Calculated properties

Task: estimate the r²SCAN ΔSCF on r²SCAN+rVV10 geometries result for a surface Hf atom (bonded to 5 O and F, and to Cl of the adsorbate; 3.4 Å below the adsorbate-free surface's top heavy atom) beside intact adsorbed SiCl4 on F-terminated amorphous HfO2 (6.7 F nm⁻²) (surface coverage 0.84 nm⁻²) (remark: its lab check passed, but had no case like this; one small patch, and a learned potential made the glass; the surface is metastable, as it has a lower form; its calibration, in a metal, may not carry over; at best metastable, as a reacted form is lower; less sure for a transition metal in a compound).
Answer: binding energy Eb of the hafnium 4f7/2 level with respect to the vacuum level of the surface without adsorbates (calibrated to one measured line) 22.59 eV